DFT results

low-density amorphous InGaZnO4 (4.75 g/cm³), Ga atom (neighbours O at 1.83, 1.85 and 1.85 Å; H at 1.71 Å; nearest metal In at 2.95 Å; 1.71 Å from the defect) at an O vacancy holding one H (charge +1; as H on metal; the missing O was bonded to 2 In, 1 Ga and 1 Zn; nearest metals Ga at 2.0 Å, In at 2.0 Å, In at 2.5 Å, Zn at 2.8 Å and Zn at 3.5 Å); r²SCAN ΔSCF (remark: not checked against measurements; a learned potential made the glass; without the cell's charged background, about 0.2 eV higher per unit of positive charge); ΔBE(Ga 2p) relative to the Ga mean in the defect-free film: 0.51 eV